Simulation summary

Task: estimate the DFT (r2SCAN) result for ErNi2Sn (space group Fm-3m).
Answer: energy of formation -0.48 eV/atom

Q: What does r2SCAN+rVV10 give for NaGaBr4 (space group P212121)?
A: The net moment is 0.00 μB/atom.

Task: estimate the DFT (r2SCAN) result for KAlF4 (space group P4/mbm).
Answer: density 3.03 g/cm³, energy above competing phases -11 meV/atom and cohesive energy 4.97 eV/atom

Task: estimate the PBE result for GaInAs2 grown cation-first on GaAs that is strained by +0% (remark: positive if it keeps its carrier in the second material).
Answer: valence band offset -0.207 eV and conduction band offset -0.296 eV

Task: estimate the DFT (PBE) result for CsBa4Pt4Au (space group Cm).
Answer: energy of formation -0.66 eV/atom

Q: What does r2SCAN+rVV10 give for K2LiTlCl6 (space group Fm-3m)?
A: The volume is 25.9 Å³/atom.

Q: What does DFT (r2SCAN) give for AcAlO3 (space group Pm-3m)?
A: The electronic permittivity is 4.14, the lowest optical vibration at Γ is 179 cm⁻¹ and the highest vibration at Γ, with the longitudinal shift is 682 cm⁻¹.

Q: What does DFT (r2SCAN) give for ordered TcAlGe0.5Si0.5 (space group P4mm)?
A: The volume is 13.7 Å³/atom.